OsAs2Se (P1), temperature: 300, doping: 20 by r²SCAN with spin-orbit coupling -> conductivity mass with 10²⁰ electrons per cm³ at 300 K 0.48 mₑ, peak power factor with electrons at 300 K for 10 fs 2.7 μW/(cm K²), peak power factor with electrons at 300 K for 10 fs along the best axis 3.9 μW/(cm K²), conductivity mass with 10²⁰ holes per cm³ at 300 K 0.45 mₑ, peak power factor with holes at 300 K for 10 fs 3.7 μW/(cm K²), peak power factor with holes at 300 K for 10 fs along the best axis 4.5 μW/(cm K²)